[ωB97M-V/SMD//B3LYP-D4] aqueous cleavage of the Si-O bond of Si(OH)2F-OH by HF2⁻ with NH4⁺, 3 further explicit waters, etchant at 1 mol/L, its parts already together, associative path (remark: this method missed its lab check): electronic complexation energy (reactant complex minus separated reactants) = -58.3 kJ/mol, ΔEel(separated reactants → TS1, Si–F formation + H transfer) = -35.2 kJ/mol, electronic energy of INT1 (adduct) relative to the isolated reactants = -63.4 kJ/mol, Eel(TS2, H transfer) − Eel(separated reactants) = -48.6 kJ/mol, electronic energy of the second reaction intermediate (adduct) measured from the reactants at infinite separation = -55.8 kJ/mol, ΔE(TS3, Si–O cleavage) relative to isolated reactants = -44.1 kJ/mol